Calculated properties

1. Ge$_3$C (P3m1): GFN1-xTB (tight binding) density of states within about 0.2 eV of the Fermi level 0.112 states/eV per atom